compound & case & functional & remark & initial-state Ga 1s binding-energy shift (relative to its element's mean in the defect-free film) [eV] & initial-state Ga 1s binding-energy shift (relative to the same atom without the defect) [eV] \\
\hline
amorphous InGaZnO4 (cooled at 3 K/ps) & Ga atom (bonded to 4 O; 3.28 Å from the defect) at interstitial H (charge -1; as H on metal; nearest metals Ga at 1.6 Å, Zn at 2.0 Å, Zn at 2.4 Å, Ga at 3.1 Å and Zn at 3.1 Å) & r²SCAN & not checked against measurements; a learned potential made the glass; usually not the lowest form at this charge; without the cell's charged background, about 0.2 eV higher per unit of positive charge; with the core hole its sign may differ & -0.22 & -0.19 \\